formula, space group, case, method, remark, m_e* [m_0]
C4H2N4S4, C2/c, at p = 3 GPa, DFT (LDA), doubtful, 2.03